First-principles data

gaseous TiF(NMe2), name: (dimethylamido)fluorotitanium by G0W0@ωB97X-D3(BJ)//ωB97X-D3(BJ) (remark: not checked against measurements) => binding energy of occupied level 7, counted from the highest, with levels of like energy grouped 13.6 eV, binding energy of occupied level 8, counted from the highest, with levels of like energy grouped 13.9 eV, binding energy of occupied level 9, counted from the highest, with levels of like energy grouped 14.2 eV, binding energy of occupied level 10, counted from the highest, with levels of like energy grouped 15.4 eV, binding energy of occupied level 11, counted from the highest, with levels of like energy grouped 15.8 eV, binding energy of occupied level 12, counted from the highest, with levels of like energy grouped 16.1 eV
gaseous RuBr(CO)2, name: bromodicarbonylruthenium by G0W0@ωB97X-D3(BJ)//ωB97X-D3(BJ) (remark: not checked against measurements) => binding energy of occupied level 7, counted from the highest, with levels of like energy grouped 10.8 eV, binding energy of occupied level 8, counted from the highest, with levels of like energy grouped 11.0 eV, binding energy of occupied level 9, counted from the highest, with levels of like energy grouped 11.3 eV, binding energy of occupied level 10, counted from the highest, with levels of like energy grouped 11.7 eV, binding energy of occupied level 11, counted from the highest, with levels of like energy grouped 11.9 eV, binding energy of occupied level 12, counted from the highest, with levels of like energy grouped 16.2 eV
gaseous GeH(OMe)3, name: trimethoxygermane by G0W0@ωB97X-D3(BJ)//ωB97X-D3(BJ) => binding energy of occupied level 7, counted from the highest, with levels of like energy grouped 15.2 eV, binding energy of occupied level 8, counted from the highest, with levels of like energy grouped 15.4 eV, binding energy of occupied level 9, counted from the highest, with levels of like energy grouped 15.7 eV, binding energy of occupied level 10, counted from the highest, with levels of like energy grouped 16.1 eV, binding energy of occupied level 11, counted from the highest, with levels of like energy grouped 16.3 eV, binding energy of occupied level 12, counted from the highest, with levels of like energy grouped 18.6 eV
gaseous HfCp2Cl, name: chlorobis(cyclopentadienyl)hafnium by G0W0@ωB97X-D3(BJ)//ωB97X-D3(BJ) (remark: not checked against measurements) => binding energy of occupied level 7, counted from the highest, with levels of like energy grouped 11.5 eV, binding energy of occupied level 8, counted from the highest, with levels of like energy grouped 13.2 eV, binding energy of occupied level 9, counted from the highest, with levels of like energy grouped 13.3 eV, binding energy of occupied level 10, counted from the highest, with levels of like energy grouped 14.0 eV, binding energy of occupied level 11, counted from the highest, with levels of like energy grouped 14.1 eV, binding energy of occupied level 12, counted from the highest, with levels of like energy grouped 17.7 eV
gaseous EtPO3H2, name: ethylphosphonic acid by G0W0@ωB97X-D3(BJ)//ωB97X-D3(BJ) => binding energy of occupied level 7, counted from the highest, with levels of like energy grouped 13.8 eV, binding energy of occupied level 8, counted from the highest, with levels of like energy grouped 14.5 eV, binding energy of occupied level 9, counted from the highest, with levels of like energy grouped 15.4 eV, binding energy of occupied level 10, counted from the highest, with levels of like energy grouped 15.9 eV, binding energy of occupied level 11, counted from the highest, with levels of like energy grouped 16.2 eV, binding energy of occupied level 12, counted from the highest, with levels of like energy grouped 16.7 eV
gaseous OsOF, name: fluorooxoosmium by G0W0@ωB97X-D3(BJ)//ωB97X-D3(BJ) (remark: not checked against measurements) => binding energy of occupied level 7, counted from the highest, with levels of like energy grouped 17.7 eV, binding energy of occupied level 8, counted from the highest, with levels of like energy grouped 30.2 eV, binding energy of occupied level 9, counted from the highest, with levels of like energy grouped 36.7 eV
gaseous Si(OMe)4, name: tetramethoxysilane by G0W0@ωB97X-D3(BJ)//ωB97X-D3(BJ) => binding energy of occupied level 7, counted from the highest, with levels of like energy grouped 15.1 eV, binding energy of occupied level 8, counted from the highest, with levels of like energy grouped 15.3 eV, binding energy of occupied level 9, counted from the highest, with levels of like energy grouped 15.6 eV, binding energy of occupied level 10, counted from the highest, with levels of like energy grouped 15.9 eV, binding energy of occupied level 11, counted from the highest, with levels of like energy grouped 16.7 eV, binding energy of occupied level 12, counted from the highest, with levels of like energy grouped 18.2 eV
gaseous SiN, name: silicon mononitride by G0W0@ωB97X-D3(BJ)//ωB97X-D3(BJ) (remark: not checked against measurements) => binding energy of occupied level 7, counted from the highest, with levels of like energy grouped 24.8 eV
gaseous nPrCOOH, name: butyric acid by G0W0@ωB97X-D3(BJ)//ωB97X-D3(BJ) => binding energy of occupied level 7, counted from the highest, with levels of like energy grouped 14.9 eV, binding energy of occupied level 8, counted from the highest, with levels of like energy grouped 15.3 eV, binding energy of occupied level 9, counted from the highest, with levels of like energy grouped 16.5 eV, binding energy of occupied level 10, counted from the highest, with levels of like energy grouped 16.9 eV, binding energy of occupied level 11, counted from the highest, with levels of like energy grouped 17.2 eV, binding energy of occupied level 12, counted from the highest, with levels of like energy grouped 19.4 eV